First-principles data

Compound	Case	Theory	Remark	Result
an isolated pair of neutral Ge and Ta atoms	lowest electronic state found, classical scattering by the repulsive part of the potential, by centre-of-mass energy	scalar-relativistic LDA	not checked against measurements	momentum-transfer cross section at 100 eV 4.50 Å²; momentum-transfer cross section at 300 eV 2.90 Å²; momentum-transfer cross section at 1000 eV 1.65 Å²; momentum-transfer cross section at 3000 eV 0.931 Å²
an isolated pair of neutral V and In atoms	lowest electronic state found, classical scattering by the repulsive part of the potential, by centre-of-mass energy	scalar-relativistic ωB97M-V	not checked against measurements	momentum-transfer cross section at 100 eV 4.48 Å²; momentum-transfer cross section at 300 eV 2.68 Å²; momentum-transfer cross section at 1000 eV 1.42 Å²; momentum-transfer cross section at 3000 eV 0.738 Å²
pair of neutral N and Ir atoms in vacuum	lowest state found, classical two-body scattering using the repulsive portion of V(R), COM collision energy	scalar-relativistic CCSD(T)	not checked against measurements	momentum-transfer cross section at 100 eV 2.61 Å²; momentum-transfer cross section at 300 eV 1.67 Å²; momentum-transfer cross section at 1000 eV 0.882 Å²; momentum-transfer cross section at 3000 eV 0.422 Å²
an isolated pair of neutral Li and Fe atoms	lowest electronic state found, classical scattering by the repulsive part of the potential, by centre-of-mass energy	scalar-relativistic MP2	not checked against measurements	momentum-transfer cross section at 100 eV 1.45 Å²; momentum-transfer cross section at 300 eV 0.727 Å²; momentum-transfer cross section at 1000 eV 0.298 Å²; momentum-transfer cross section at 3000 eV 0.113 Å²
pair of neutral Na and Xe atoms in vacuum	lowest state found, classical two-body scattering using the repulsive portion of V(R), COM collision energy	scalar-relativistic r2SCAN	not checked against measurements; the basis may hold a barely bound electron too tightly	momentum-transfer cross section at 3000 eV 0.526 Å²
an isolated pair of neutral B and Pd atoms	lowest electronic state found, classical scattering by the repulsive part of the potential, by centre-of-mass energy	scalar-relativistic LDA	not checked against measurements	momentum-transfer cross section at 100 eV 2.25 Å²; momentum-transfer cross section at 300 eV 1.36 Å²; momentum-transfer cross section at 1000 eV 0.628 Å²; momentum-transfer cross section at 3000 eV 0.272 Å²
pair of neutral K and Bi atoms in vacuum	lowest state found, classical two-body scattering using the repulsive portion of V(R), COM collision energy	scalar-relativistic CCSD(T)	not checked against measurements	momentum-transfer cross section at 100 eV 5.18 Å²; momentum-transfer cross section at 300 eV 3.10 Å²; momentum-transfer cross section at 1000 eV 1.62 Å²; momentum-transfer cross section at 3000 eV 0.832 Å²
pair of neutral Si and Ca atoms in vacuum	lowest state found, classical two-body scattering using the repulsive portion of V(R), COM collision energy	scalar-relativistic Hartree-Fock	not checked against measurements	momentum-transfer cross section at 100 eV 3.44 Å²; momentum-transfer cross section at 300 eV 1.87 Å²; momentum-transfer cross section at 1000 eV 0.796 Å²; momentum-transfer cross section at 3000 eV 0.345 Å²
pair of neutral N and Si atoms in vacuum	lowest state found, classical two-body scattering using the repulsive portion of V(R), COM collision energy	scalar-relativistic PBE0	not checked against measurements	momentum-transfer cross section at 100 eV 1.96 Å²; momentum-transfer cross section at 300 eV 0.979 Å²; momentum-transfer cross section at 1000 eV 0.410 Å²
pair of neutral Cr and Tl atoms in vacuum	lowest state found, classical two-body scattering using the repulsive portion of V(R), COM collision energy	scalar-relativistic CCSD(T)	not checked against measurements; less sure, as one determinant describes the pair poorly	momentum-transfer cross section at 100 eV 4.85 Å²
pair of neutral Rb and Sb atoms in vacuum	lowest state found, classical two-body scattering using the repulsive portion of V(R), COM collision energy	scalar-relativistic PBE0	not checked against measurements	momentum-transfer cross section at 100 eV 5.47 Å²; momentum-transfer cross section at 300 eV 3.34 Å²; momentum-transfer cross section at 1000 eV 1.83 Å²; momentum-transfer cross section at 3000 eV 0.961 Å²
pair of neutral Ar and Ti atoms in vacuum	lowest state found, classical two-body scattering using the repulsive portion of V(R), COM collision energy	scalar-relativistic MP2	not checked against measurements	momentum-transfer cross section at 100 eV 3.44 Å²; momentum-transfer cross section at 300 eV 1.95 Å²
pair of neutral Rb and La atoms in vacuum	lowest state found, classical two-body scattering using the repulsive portion of V(R), COM collision energy	scalar-relativistic PBE0	not checked against measurements	momentum-transfer cross section at 100 eV 5.90 Å²; momentum-transfer cross section at 300 eV 3.56 Å²; momentum-transfer cross section at 1000 eV 1.88 Å²; momentum-transfer cross section at 3000 eV 0.997 Å²
pair of neutral Ar and Ca atoms in vacuum	lowest state found, classical two-body scattering using the repulsive portion of V(R), COM collision energy	scalar-relativistic PBE0	not checked against measurements	momentum-transfer cross section at 100 eV 3.73 Å²; momentum-transfer cross section at 300 eV 2.05 Å²; momentum-transfer cross section at 1000 eV 0.931 Å²; momentum-transfer cross section at 3000 eV 0.404 Å²
an isolated pair of neutral As and Rb atoms	lowest electronic state found, classical scattering by the repulsive part of the potential, by centre-of-mass energy	scalar-relativistic Hartree-Fock	not checked against measurements	momentum-transfer cross section at 100 eV 4.62 Å²; momentum-transfer cross section at 300 eV 2.74 Å²; momentum-transfer cross section at 1000 eV 1.45 Å²; momentum-transfer cross section at 3000 eV 0.762 Å²
pair of neutral Nb and W atoms in vacuum	lowest state found, classical two-body scattering using the repulsive portion of V(R), COM collision energy	scalar-relativistic PBE0	not checked against measurements	momentum-transfer cross section at 100 eV 4.64 Å²; momentum-transfer cross section at 300 eV 3.18 Å²; momentum-transfer cross section at 1000 eV 1.89 Å²; momentum-transfer cross section at 3000 eV 1.06 Å²